First-principles data

With r²SCAN, we obtain for Y4MnN5 (Pmmm) a net magnetic moment μ of 0.04 μ_B/atom.
With r2SCAN+rVV10, we obtain for In2Se3 (P-3m1, trigonal) a net magnetic moment μ of 0.00 μ_B/atom.
Calculations on Ga3C (P-1, triclinic) with r²SCAN yield a net magnetic moment μ of 0.00 μ_B/atom.
With r²SCAN, we obtain for ZnSc2S4 (Fd-3m) a net magnetic moment μ of 0.00 μ_B/atom.
Calculations on LiMn2Ga (F-43m, cubic) with r²SCAN yield a net magnetic moment μ of 0.05 μ_B/atom.
With r²SCAN, we obtain for ZnInHfN3 (Pca2_1, orthorhombic) a net magnetic moment μ of 0.00 μ_B/atom.
With r2SCAN+rVV10, we obtain for CuPI5 (P-1, triclinic) (remark: the magnetic order is undecided) a net magnetic moment μ of 0.00 μ_B/atom.
Calculations on Mn2Pd (Cmcm) with r²SCAN yield a net magnetic moment μ of 0.00 μ_B/atom.
With r²SCAN, we obtain for Mn13Pd7As (Imm2, orthorhombic) (remark: the magnetic order is undecided) a net magnetic moment μ of 0.19 μ_B/atom.
With r²SCAN, we obtain for ZnHfN (Ibam) a net magnetic moment μ of 0.00 μ_B/atom.
With r²SCAN, we obtain for Au3IrOF4 (P-1, triclinic) a net magnetic moment μ of 0.00 μ_B/atom.
Calculations on LiMgCr6GaC3 (P3m1) with r²SCAN yield a net magnetic moment μ of 0.01 μ_B/atom.